Simulation summary

We ran HISS on Ta5Re3 [P4/mmm] and found that its V/N is 16.5 Å3/atom.
When Mg2LaTaO6 [#146] is calculated with MACE-MPA-0 (machine-learned potential), the lowest q = 0 optical phonon frequency ν_opt (minus sign if imaginary) is 112.5 cm-1.